DFT-LDA predicts that a (001)-cut slab of intermetallic GaAl2 (thickness ≈ 9 Å, indexed as {111} in the underlying cubic cell, Cd substituted for the outermost Al) has a density of electronic states g(E) within roughly 0.2 eV on either side of the Fermi level of 0.358 states/eV per atom.
GGA-PBEsol predicts that orthorhombic lanthanum yttrium nickel carbide LaYNi2C4 (Pmm2) has a density of electronic states g(E) within roughly 0.4 eV on either side of the Fermi level of 0.380 states/eV per atom.
rev-vdW-DF2 gives a neutral Se-on-Si antisite defect (Se_{Si}) in tetragonal AlCuSiSe4 (I-4) (supercell size: 35 atoms, reference: pure elements) (remark: doubtful: it includes the strain energy of another functional's geometry) an energy of formation of 2.29 eV.
r²SCAN+D3(BJ) gives S substituting for Se (site 2 of 4) in WHf3Se8 (Pmm2) (1 in 16) a substitutional energy of -0.52 eV.
DFT-LDA predicts that the (001) facet of tetragonal lead tungsten sulfide PbWS4 (I4_1/a) (11.6 Å thick film) has an ionisation energy of 6.08 eV.
GGA-PBEsol gives full-Heusler Mn2VSi a density of electronic states g(E) within roughly 0.2 eV on either side of the Fermi level of 0.715 states/eV per atom, a Fermi velocity averaged over the Fermi surface of 2.454 10⁵ m/s, a spin polarization near E_F of -32.32 % and a maximum local spin moment of 0.496 μB.
GGA-PBEsol predicts that PbCdHgSeTe2 (Cm) has a conduction-band effective mass of 0.21 m0.
GGA-PBEsol gives Ga replacing Ni (Ga_{Ni}) (site 3 of 3) in monoclinic rubidium palladium nickel sulfide Rb4Pd3Ni3S8 (C2) (sublattice concentration 1/6) (remark: doubtful: it includes the strain energy of another functional's geometry) a substitutional energy of 0.80 eV.
HSE gives cubic CsSbO3 (Pm-3m) a calculated bandgap energy of 0.00 eV.
SCAN predicts that a neutral Cu vacancy (site 2 of 3) in AuCuSn2 (R3) (24-atom cell, from the pure elements) (remark: doubtful: it includes the strain energy of another functional's geometry) has an energy of formation of 0.51 eV.
PET-MAD-S 1.6 (machine-learned potential) gives As substituting for In (next to 6 Te) in In4Te3 (R-3m) (1 in 16) a substitutional energy of 1.10 eV.
PET-OMat-S (machine-learned potential) gives B2 AlNi a ΔE_f of -0.66 eV atom⁻¹. Measurements on it find a formation enthalpy of -120 kJ/mol (B2).
SevenNet-l3i5+D3(BJ) (machine-learned potential) predicts that Rb3B2Ta3O12 (P-62m) has a bulk modulus K of 159 GPa.
PBE0@PBE gives the (010) facet of orthorhombic GeSi5 (Imm2) (H-passivated thin film, t = 17.4 Å) an electron affinity of 3.18 eV.
GGA-PBEsol predicts that Ga replacing Hg (Ga_{Hg}) in tetragonal cadmium mercury zinc telluride CdHgZn2Te4 (I-4) (sublattice concentration 1/4) has an a of 6.308 Å, a lattice constant c of 12.44 Å, a doped-site bond distance d_avg, averaged over the 4 nearest neighbours of 2.775 Å and a relative change in volume per atom of -0.051 %.
rev-vdW-DF2 predicts that the (100) facet of orthorhombic titanium gallium antimonide TiGaSb (Fdd2) (6.7 Å thick film) has a work function of 4.25 eV.
GGA-PBE gives cubic intermetallic YRuBi (F-43m) a ΔE_f of -0.28 eV atom⁻¹.
GGA-PBEsol predicts that the (100) facet of tetragonal indium gallium telluride InGaTe5 (I-4) (4.0 Å thick film) has a specific surface energy of 0.28 J/m2.
GGA-PBE gives the (11-20) facet of wurtzite BP (11.2 Å thick film) a specific surface energy of 1.61 J/m2.
GGA-PBE gives cubic ordered AlAs0.75P0.25 (P-43m) a maximum phonon frequency at Γ (simulation cell) of 384.8 1/cm, a ΔH_mix relative to AlP (F-43m) and AlAs (F-43m) of 5.929 meV per atom and a directionally averaged hole effective mass (harmonic mean) of 0.254 m0.
WC gives Ga3AlIn2N6 (P31m) an atomic volume of 12.7 Å^3/atom.
GGA-PBEsol gives zinc blende GeC (F-43m) an atomic volume of 11.9 Å^3/atom.
GGA-PBEsol predicts that the (010) surface of Mg4ZnO5 (Immm) (6.3 Å film) has a specific surface energy of 0.97 J/m2.
GGA-PBEsol predicts that the (100) surface of TiNiSi2 (Pmn21) (3.8 Å film) has a specific surface energy of 1.70 J/m2.